First-principles data

C_Si near the interface of SiO2 with the polar (0001) and (000-1) faces of 4H-SiC, 1.4 Å from the SiO2/4H-SiC(000-1) interface (C face, interface 2), on the SiC side, site bonded to 4 C by HSE06 hybrid DFT (remark: one site in one model; one charge is only metastable; includes a wider rearrangement of the stack; this method missed its lab check) → thermodynamic transition level ε(0/-2) relative to the 4H-SiC valence band maximum 3.48 eV, thermodynamic charge-transition level ε(0/-2) below the conduction-band minimum of 4H-SiC -0.34 eV, thermodynamic transition level ε(0/-2) relative to the valence band maximum of amorphous SiO2 5.84 eV, E_c − E(0/-2), amorphous SiO2 1.63 eV, thermodynamic transition level ε(-1/-2) relative to the 4H-SiC valence band maximum 3.32 eV, thermodynamic charge-transition level ε(-1/-2) below the conduction-band minimum of 4H-SiC -0.19 eV